DFT results

1. zincite (ZnO), pair made of Cu at the Zn position and a Zn vacancy defect, total spin moment of 3 μB in the 0 charge state and 2 μB in the -1 charge state: r²SCAN (remark: such values missed their lab check) emission FWHM at 0 K for electron capture in charge state 0 0.30 eV
2. cubic BAs in F-43m, Ni on B's site, net spin 3 μB at charge 0 and 2 μB at charge -1: HSE (remark: such values missed their lab check) emission FWHM at 0 K for electron capture in charge state 0 0.13 eV, full width at half maximum of the emission band at 0 K for hole capture at charge -1 0.13 eV
3. beta-Ga2O3 in C2/m, Pb on Ga's site, on the Ga site with 6 O neighbours at a mean 2.00 Å, net spin 1 μB at charge 0 and 0 μB at charge -1: r²SCAN (remark: one charge is never the lowest (negative U); the host also self-traps holes; such values missed their lab check) full width at half maximum of the emission band at 0 K for hole capture at charge -1 0.50 eV
4. wurtzite AlN in P63mc, Tc on Al's site, net spin 4 μB at charge 0 and 5 μB at charge -1, in a metastable form at charge 0: r²SCAN (remark: such values missed their lab check) emission FWHM at 0 K for electron capture in charge state 0 0.51 eV, full width at half maximum of the emission band at 0 K for hole capture at charge -1 0.49 eV
5. 4H-SiC in P63mc, pair made of N at the C position and O at the C position, at two h-type C lattice sites, spin moment 0 μB in the +3 charge state and 1 μB in the +2 charge state: HSE (remark: the pair isn't bound at some charges; such values missed their lab check) full width at half maximum of the emission band at 0 K for hole capture at charge +2 0.40 eV
6. diamond cubic Si, pair made of substitutional Te and an O interstitial, total spin moment of 0 μB in the +2 charge state and 1 μB in the +1 charge state: HSE (remark: such values missed their lab check) emission FWHM at 0 K for electron capture in charge state +2 0.06 eV, full width at half maximum of the emission band at 0 K for hole capture at charge +1 0.07 eV
7. β-Si3N4, pair made of B at the Si position and C at the Si position, net spin moment: 2 μB for charge +1, 1 μB for charge 0, metastable defect configuration for charge +1: HISS (remark: such values missed their lab check) emission FWHM at 0 K for electron capture in charge state +1 0.71 eV
8. monoclinic ZrO2 in P21/c, N at the O position, O site with 3 Zr ligands, mean bond length 2.09 Å, net spin moment 1 μB when the charge is +2 and 0 μB when it is +1, metastable geometry at charge +1: DD-r²SCAN (remark: it has rearranged away from the named sites; one charge is never the lowest (negative U); the host also self-traps holes; such values missed their lab check) full width at half maximum of the emission band at 0 K for hole capture at charge +1 0.59 eV
9. cubic diamond (C), divacancy (V2), total spin moment of 0 μB in the +2 charge state and 1 μB in the +1 charge state: HISS (remark: such values missed their lab check) emission FWHM at 0 K for electron capture in charge state +2 0.24 eV
10. baddeleyite-type HfO2, pair made of N at the O position and Ta at the Hf position, 4-coordinate O site, mean O–Hf bond length 2.20 Å, spin-only moments 0 μB (charge 0) and 1 μB (charge -1): r²SCAN (remark: the host also self-traps holes; such values missed their lab check) full width at half maximum of the emission band at 0 K for hole capture at charge -1 0.50 eV
11. zinc-blende GaP in F-43m, Zr on Ga's site, net spin 1 μB at charge 0 and 2 μB at charge -1: r²SCAN (remark: such values missed their lab check) emission FWHM at 0 K for electron capture in charge state 0 0.10 eV, full width at half maximum of the emission band at 0 K for hole capture at charge -1 0.11 eV
12. sinoite (Si2N2O), Ni at the Si position, total spin moment of 5 μB in the +1 charge state and 4 μB in the 0 charge state: DD-r²SCAN (remark: the spin is unsure; such values missed their lab check) emission FWHM at 0 K for electron capture in charge state +1 0.64 eV